With r²SCAN+rVV10, we obtain for RhMg2BaH8 (space group P-3m1, #164) an E_form of -0.45 eV/atom.
With r²SCAN+rVV10, we obtain for Cs2SrHgBr6 (space group I4/m) a volumetric mass density of 4.65 g/cm^3, an E_hull (compound itself excluded from the hull) of 35 meV atom⁻¹ and a cohesive energy per atom of 3.02 eV/atom.
Calculations on Ir2KSb2 (space group I4/mmm, #139) with r²SCAN+rVV10, from the optical spectrum yield a free-carrier plasma energy of 3.28 eV.
With r²SCAN+rVV10, we obtain for Y2Te5O13 (space group P-1) an ε_s of 13.4.